First-principles data

formula & symmetry & theory & volume per atom [Å³ per atom] \\
\hline
orthorhombic K2 Pd1 Se2 & Immm, #71 & r2SCAN+rVV10 & 26 \\
orthorhombic K2 Se4 Zn3 & Ibam, #72 & HSE06 & 26 \\
GaGeTe & R-3m & r2SCAN+rVV10 & 28 \\
orthorhombic Be1 Hg1 S2 & Pna2$_{1}$, #33 & r2SCAN+rVV10 & 19 \\
tetragonal Ba1 Sr1 Zn1 & P4/nmm, #129 & r2SCAN+rVV10 & 39 \\
Sr4Zn3Ge & Pmm2 & r2SCAN & 31 \\
Ba4Ga3Si & Pmm2 & optB86b-vdW & 33 \\
tetragonal ordered InSb$_{0.5}$P$_{0.5}$ & I$\bar{4}$2d, #122 & HSE06 & 30 \\
trigonal Bi1 Sb2 Te3 & P$\bar{3}$m1, #164 & HSE06 & 34 \\
monoclinic As1 In3 S1 Se2 & Cm, #8 & r2SCAN+rVV10 & 29 \\
cubic I6 Mg1 Tl4 & Im$\bar{3}$m, #229 & r2SCAN+rVV10 & 43 \\
La3InTe6 & P-1 & r2SCAN+rVV10 & 34 \\